First-principles data

Compound	Space group	Method	Density-of-states mass md* for holes [m0]	Valence-band effective DOS at 300 K [per cm³]	Valence-band separation Ev1 − Ev2 [eV]
LiBH4·H2O	No. 14	r²SCAN+rVV10	17	1.7e+21	0.00